{"formula": "C2H8CaO6P2", "sg": "C2/c", "xc": "r2SCAN+rVV10", "exfoliation energy (E_exf) [meV Å⁻²]": 9.7, "energy per atom required to isolate a layer from the bulk [meV atom⁻¹]": 10, "IE (monolayer) [eV]": 6.51, "monolayer electron affinity χ [eV]": 0.43}
{"formula": "ZrTa2Te6", "sg": "C2/m", "xc": "r2SCAN+rVV10", "exfoliation energy (E_exf) [meV Å⁻²]": 23.4, "energy per atom required to isolate a layer from the bulk [meV atom⁻¹]": 97, "exfoliation energy from a more stable stacking [meV Å⁻²]": 24.0, "monolayer DOS at EF [per eV per atom]": 0.64, "work function W of the 2D sheet [eV]": 4.62}
{"formula": "ScSnTe3", "sg": "P21/m", "xc": "r2SCAN+rVV10", "exfoliation energy (E_exf) [meV Å⁻²]": 18.0, "energy per atom required to isolate a layer from the bulk [meV atom⁻¹]": 55, "exfoliation energy from a more stable stacking [meV Å⁻²]": 19.0, "monolayer DOS at EF [per eV per atom]": 0.35, "work function W of the 2D sheet [eV]": 5.50}
{"formula": "rhombohedral La2FeCo", "sg": "R3m", "xc": "r2SCAN+rVV10", "exfoliation energy (E_exf) [meV Å⁻²]": 64.6, "energy per atom required to isolate a layer from the bulk [meV atom⁻¹]": 228, "monolayer DOS at EF [per eV per atom]": 0.49, "work function W of the 2D sheet [eV]": 2.86, "monolayer total magnetic moment [μB per formula unit]": 3.17}
{"formula": "monoclinic ScPaS4", "sg": "C2/m", "xc": "r2SCAN+rVV10", "exfoliation energy (E_exf) [meV Å⁻²]": 15.5, "energy per atom required to isolate a layer from the bulk [meV atom⁻¹]": 67, "IE (monolayer) [eV]": 6.85, "monolayer electron affinity χ [eV]": 5.13}
{"formula": "rhombohedral Pb3SnBr8", "sg": "R-3m", "xc": "r2SCAN+rVV10", "exfoliation energy (E_exf) [meV Å⁻²]": 11.0, "energy per atom required to isolate a layer from the bulk [meV atom⁻¹]": 61, "IE (monolayer) [eV]": 6.67}
{"formula": "trigonal SbP2O6F2", "sg": "P-3", "xc": "r2SCAN+rVV10", "exfoliation energy (E_exf) [meV Å⁻²]": 12.8, "energy per atom required to isolate a layer from the bulk [meV atom⁻¹]": 26, "IE (monolayer) [eV]": 6.13}
{"formula": "C28H16Cu2FeN12", "sg": "P-1", "xc": "r2SCAN+rVV10", "exfoliation energy (E_exf) [meV Å⁻²]": 22.2, "energy per atom required to isolate a layer from the bulk [meV atom⁻¹]": 19, "IE (monolayer) [eV]": 6.09, "monolayer electron affinity χ [eV]": 4.52, "monolayer thickness between outermost atomic centers [Å]": 13.99}
{"formula": "CoS", "sg": "C2/m", "xc": "r2SCAN+rVV10", "exfoliation energy (E_exf) [meV Å⁻²]": 23.0, "energy per atom required to isolate a layer from the bulk [meV atom⁻¹]": 65, "monolayer DOS at EF [per eV per atom]": 0.43, "work function W of the 2D sheet [eV]": 4.94, "monolayer thickness between outermost atomic centers [Å]": 2.90}
{"formula": "rhombohedral Sb2TeS2", "sg": "R-3m", "xc": "r2SCAN+rVV10", "exfoliation energy (E_exf) [meV Å⁻²]": 18.5, "energy per atom required to isolate a layer from the bulk [meV atom⁻¹]": 52, "IE (monolayer) [eV]": 6.06}
{"formula": "triclinic PdB2S4O16", "sg": "P-1", "xc": "r2SCAN+rVV10", "exfoliation energy (E_exf) [meV Å⁻²]": 15.5, "energy per atom required to isolate a layer from the bulk [meV atom⁻¹]": 37, "IE (monolayer) [eV]": 8.27, "monolayer electron affinity χ [eV]": 5.96}
{"formula": "triclinic C13H7CdNO5", "sg": "P-1", "xc": "r2SCAN+rVV10", "exfoliation energy (E_exf) [meV Å⁻²]": 19.5, "energy per atom required to isolate a layer from the bulk [meV atom⁻¹]": 31, "IE (monolayer) [eV]": 6.22, "monolayer electron affinity χ [eV]": 2.80, "monolayer thickness between outermost atomic centers [Å]": 7.71}
{"formula": "monoclinic MnSn2O2Br2", "sg": "C2/m", "xc": "r2SCAN+U+rVV10", "exfoliation energy (E_exf) [meV Å⁻²]": 18.3, "energy per atom required to isolate a layer from the bulk [meV atom⁻¹]": 58, "IE (monolayer) [eV]": 5.94}
{"formula": "monoclinic LiInBr4", "sg": "C2/m", "xc": "r2SCAN+rVV10", "exfoliation energy (E_exf) [meV Å⁻²]": 11.7, "energy per atom required to isolate a layer from the bulk [meV atom⁻¹]": 51, "IE (monolayer) [eV]": 7.54, "monolayer electron affinity χ [eV]": 4.45}
{"formula": "monoclinic Ba8RhIr2", "sg": "C2/m", "xc": "r2SCAN+rVV10", "exfoliation energy (E_exf) [meV Å⁻²]": 35.5, "energy per atom required to isolate a layer from the bulk [meV atom⁻¹]": 211, "exfoliation energy from a more stable stacking [meV Å⁻²]": 36.1, "monolayer DOS at EF [per eV per atom]": 0.86, "work function W of the 2D sheet [eV]": 2.53}
{"formula": "monoclinic Fe(OH)Cl", "sg": "P2_1/c", "xc": "r2SCAN+U+rVV10", "exfoliation energy (E_exf) [meV Å⁻²]": 28.0, "energy per atom required to isolate a layer from the bulk [meV atom⁻¹]": 69, "IE (monolayer) [eV]": 5.57, "monolayer electron affinity χ [eV]": 2.17}